{"formula": "low-density amorphous structure of InGaZnO4 at 5.24 grams per cubic centimetre", "case": "Ga atom (bonded to 4 O at 1.82 to 1.89 Å) (the higher in coupling of 2 such), defect-free, quenched sample 4", "xc": "r2SCAN", "remark": "such values missed their lab check; a learned potential made the glass", "quadrupole coupling C_Q of ⁷¹Ga [MHz]": 14.0, "field-gradient asymmetry η": 0.61}
{"formula": "a-SiO2 (4.1 OH/nm²)", "case": "HfI4 adsorbed on a full inhibitor layer of (dimethylamino)trimethylsilane (bound by SiMe3(NMe2) + H* → SiC3H9* + C2H7N; 2.8 per nm²), less one molecule per cell,, 1.45 nm² cell", "xc": "transition-state theory on r2SCAN+rVV10", "remark": "not checked against measurements; one patch of a glass that a learned potential made; the slab has a lower form; with estimated vibrations", "Arrhenius activation energy of molecular desorption (250 °C) [eV]": 0.74, "log10 of the prefactor of molecular desorption in s⁻¹ (250 °C)": 18.2, "log10 of the rate constant of molecular desorption in s⁻¹ (150 °C)": 9.3, "log10 of the rate constant of molecular desorption in s⁻¹ (250 °C)": 11.0, "log10 of the rate constant of molecular desorption in s⁻¹ (350 °C)": 12.1}